DFT results

crystal	symmetry	system	theory	remark	ΔH_f [eV atom⁻¹]	observed
GaBiO	R-3m	-	rev-vdW-DF2	-	-0.8	-
BiCaPSr₂	P4/mmm	-	SOGGA	-	-0.9	-
Nb3Ru5Co4	Pmmm	-	GGA-PBEsol	-	-0.2	-
FeNTi₂	R3̄m	-	HSE	-	-0.9	-
Hf₂O₈TaTi	C222	-	r2SCAN+D3(BJ)	not the ground state; doubtful: it includes the strain energy of another functional's geometry	-3.4	-
S₃Sb₄Se₂	C2/c	-	r2SCAN+D3(BJ)	-	-0.2	-
NdNi₄Sn	Cmmm	-	SevenNet-l3i5 (machine-learned potential)	-	-0.4	-
PtSnTe₆Zr	Cm	-	GGA-PBEsol	-	-0.4	-
AsCd₂CsRbSb	Amm2	-	r²SCAN	-	-0.5	-
GaIrTaTc	P4₂/mmc	-	PET-OMAD-S (machine-learned potential)	-	-0.4	-
Co₃Cr₂Mn	C2/m	-	GGA-PBEsol	-	0.0	-
AsLu₄P₃	Pm3̄m	-	GGA-PBEsol	doubtful	-1.6	-
HfNb3C2P2	P3m1	-	r2SCAN+rVV10+SOC	-	-1.0	-
As₂HfPb₂Zr₃	P3m1	-	GGA-PBEsol	-	-0.7	-
uranium diantimonide	Pnma	-	PET-OMat-S (machine-learned potential)	-	-0.2	USb2 (P4/nmm): formation enthalpy = -173.6 kJ/mol (298.15 K, direct reaction calorimetry)
Ba₂NiPtZn₆	Fm3̄m	-	SevenNet-l3i5 (machine-learned potential)	-	-0.3	-
HfAu2	I4/mmm	-	LAK	-	-0.5	-
BiIn₂N	P4/nmm	-	HSE	doubtful: it includes the strain energy of another functional's geometry	0.4	-
Bi₂K₂SSc₂	I4/mmm	-	HSE	doubtful: it includes the strain energy of another functional's geometry	-1.1	-
HgPb₅SeTe₅	P3m1	-	WC	doubtful: it includes the strain energy of another functional's geometry	-0.3	-
AuBiGe	P3m1	-	HSE	doubtful: it includes the strain energy of another functional's geometry	0.1	-
CsKSb₃	Fmmm	-	r²SCAN	-	-0.5	-
CoNiY₂	P4/mmm	-	HSE	-	-0.4	-
Ti4PtSe10	P-3m1	-	HSE06+D3(BJ)	doubtful: it includes the strain energy of another functional's geometry	-1.1	-
Ba₄In	I4/m	-	GGA-PBEsol	-	-0.2	-
Cu₅Ir	P4/mmm	-	WC	doubtful: it includes the strain energy of another functional's geometry	0.1	-
S₆Sn₅	R3̄m	-	vdW-DF-cx	-	-0.7	-
TiPtGeSi	Pmn21	-	optPBE-vdW	-	-0.4	-
Br₂CrI	C2	spins ferromagnetic	HSE	doubtful: it includes the strain energy of another functional's geometry	-1.0	Br2CrI (phase not stated): formation enthalpy = -79 kcal/mol (298 K)
CGd₂N₂O₂	P3̄m1	-	r²SCAN	-	-2.3	-
AlTi₅Zn₂	I4/mmm	-	r²SCAN	-	-0.3	-
Cd₂Ge₂PSb₃	C2	-	r²SCAN	doubtful: it includes the strain energy of another functional's geometry	0.0	-